cubic sodium thioantimonate was studied in PBE0, where its computed band gap equals 3.73 eV.